DFT results

We ran HSEsol on a freestanding sheet of MoS4Te2W2 (remark: doubtful) and found that its VBM depth below vacuum is 5.11 eV.

We ran HISS on a (010) thin film of O4SrW (about 12 Å thick (on the ordered crystal's own axes)) and found that its VBM depth below vacuum is 8.73 eV.